When the rhombohedral Mg5Zn (10-10) surface (R32, no. 155) (7.7 Å film) is calculated with HSE06, the average DOS within approximately ±0.2 eV of the Fermi level is 0.366 states/eV per atom. When the rhombohedral IrRh2Pt (11-20) surface (R-3m, no. 166) (4.1 Å film) is calculated with r2SCAN, the average DOS within approximately ±0.2 eV of the Fermi level is 2.147 states/eV per atom. We ran HSE06 on the orthorhombic CoNi2B (110) surface (Cmcm, no. 63) (12.9 Å film) and found that its average DOS within approximately ±0.2 eV of the Fermi level is 0.278 states/eV per atom, its spin polarization ratio near the Fermi energy is -8.63 % and its maximum atom-resolved spin moment is 2.144 Bohr magnetons. When the trigonal LaAu2AgAl2 (10-10) surface (P-3m1, no. 164) (11.5 Å film) is calculated with r2SCAN, the average DOS within approximately ±0.2 eV of the Fermi level is 0.561 states/eV per atom. When the hexagonal UPdGa (10-10) surface (P-62m, no. 189) (17.6 Å film) is calculated with LDA, the average DOS within approximately ±0.2 eV of the Fermi level is 2.140 states/eV per atom, the spin polarization ratio near the Fermi energy is 70.68 % and the maximum atom-resolved spin moment is 2.250 Bohr magnetons. We ran r2SCAN on the tetragonal Zr2AgIn (110) surface (P4/mmm, no. 123) (4.4 Å film) and found that its average DOS within approximately ±0.2 eV of the Fermi level is 1.420 states/eV per atom. When the tetragonal HfNbTi3C5 (110) surface (I4mm, no. 107) (4.4 Å film) is calculated with r2SCAN+D3(BJ)-ATM+SOC, the average DOS within approximately ±0.2 eV of the Fermi level is 0.254 states/eV per atom. We ran r2SCAN+SOC on the (001) surface of Hf3ZnGa3 (C2/m) (12.3 Å film) and found that its average DOS within approximately ±0.2 eV of the Fermi level is 0.525 states/eV per atom.